First-principles data

Pd₅HfSi (P4/mmm)
functional: r2SCAN
permittivity at 633 nm (ε1): 17
permittivity at 633 nm (ε2): 31

SrBaSiSe₄ (P2₁/m)
functional: HSE06
calculated band gap: 3.08 eV